Simulation summary

H₆AlO₄Cl (C2/c, monoclinic), S_Cl, on 1 of 4 sublattice sites by PBEsol → lattice constant a 8.675 Å, lattice constant b 12.98 Å, lattice constant c 5.156 Å, mean distance from the doped site to its 6 nearest neighbours 2.209 Å, change in volume per atom -0.156 %
GaAl2BAs4 (Pm), Si substituting for B, 1 in 4 by PBE → lattice constant a 6.421 Å, lattice constant b 3.957 Å, lattice constant c 6.787 Å, mean distance from the doped site to its 4 nearest neighbours 2.479 Å, change in volume per atom 2.667 %
NbSnSe₄ (P3̄m1, trigonal) by r²SCAN+D3(BJ) → lattice constant a 3.669 Å, lattice constant c 12.37 Å
Ga₃As₂Bi (P1, triclinic) by PBE → lattice constant a 4.227 Å, lattice constant b 7.366 Å, lattice constant c 11.18 Å
Fe₂SSe (P4mm, tetragonal) by rev-vdW-DF2 → lattice constant a 3.614 Å, lattice constant c 5.205 Å, density 5.441 g/cm³, mean distance to the nearest neighbour 2.194 Å, mean spacing of the layers 5.205 Å
TiNbSi2 (Immm), Mo substituting for Nb, 1 in 8 by PBE → lattice constant a 3.555 Å, lattice constant b 4.540 Å, lattice constant c 7.532 Å, mean distance from the doped site to its 12 nearest neighbours 2.782 Å, change in volume per atom -0.674 %
CoF2 (P42/mnm), under -1.6% of biaxial strain in the (001) plane by PBEsol → lattice constant a 4.542 Å, lattice constant c 3.237 Å; vs experiment: unstrained CoF2 (rutile, P42/mnm): a = 4.669, c = 3.196 Å
Ge₇Si₅ (P1, triclinic) by PBE → lattice constant a 3.987 Å, lattice constant b 6.900 Å, lattice constant c 10.54 Å